Simulation summary

Within PBEsol, hexagonal CuNi6Ge [P-6m2, No. 187] is found to have an electronic density of states near the Fermi level (within about 0.4 eV) of 1.268 states/eV per atom, a spin polarization ratio near the Fermi energy of -28.18 % and a maximum local spin moment of 0.293 Bohr magnetons.
ScZrBi [P4/nmm] was studied in HSE06, where its electronic density of states near the Fermi level (within about 0.2 eV) equals 0.674 states/eV per atom.
P substituting for S (site 1 of 4) in Ga5Al3Se4S4 [P3m1] (1 in 12) was studied in HSE06+D3(BJ), where its computed widest band gap in the vicinity of the Fermi level equals 0.789 eV, its computed energy gap between occupied and unoccupied states equals 0.098 eV and its maximum local spin moment equals 0.235 Bohr magnetons.
Within rVV10, the point defect V(S) (q = 0) (site 4 of 8) in trigonal SnTiHf2S8 [P3m1, No. 156] (36 atoms per supercell, pure elements as reference) is found to have an E_f of 1.7 eV.
Within r2SCAN, a (110) thin film of Y2MgCa (≈8-Å-thick layer, indices in the ordered crystal's lattice basis) is found to have an electronic density of states near the Fermi level (within about 0.2 eV) of 1.267 states/eV per atom.
A two-dimensional structure of rhombohedral CoO8Cl2 [R-3, No. 148] (2L) was studied in mBEEF, where its net magnetization equals 0.3 μ_B/atom.
Hf substituting for Zn in ilmenite-type ZnTiO3 [R-3] (25% Hf) was studied in r2SCAN, where its lattice parameter along the a axis equals 5.149 angstrom, its cell parameter along the c axis equals 14.01 angstrom, its average nearest-neighbor distance at the 6-coordinate dopant site equals 2.084 angstrom and its relative change in volume per atom equals 3.556 %.
Within HSEsol, the point defect V(Mo) (q = 0) in tetragonal Cr5Mo4 [I4/mmm, No. 139] (27-atom supercell) is found to have an electronic density of states near the Fermi level (within about 0.4 eV) of 0.539 states/eV per atom.
Pt substituting for Ti in TiRuO3 [P21/m] (1 in 8) was studied in TASK, where its computed widest band gap in the vicinity of the Fermi level equals 0.590 eV and its computed energy gap between occupied and unoccupied states equals 0.276 eV.
Within r2SCAN+rVV10, a (001) slab of triclinic VZnO3 [P-1, No. 2] (d_slab = 5.0 Å) (remark: doubtful: it includes the strain energy of another functional's geometry) is found to have a surface energy γ of 0.6 J/m2.
A (100) slab of tetragonal Al2ScSi [I-4m2, No. 119] (d_slab = 5.8 Å) was studied in r2SCAN, where its workfunction equals 3.8 eV.
Within r2SCAN, a (100) slab of monoclinic CdSbSe2I [C2/m, No. 12] (d_slab = 13.5 Å) is found to have a computed Eg^dir of 0.909 eV.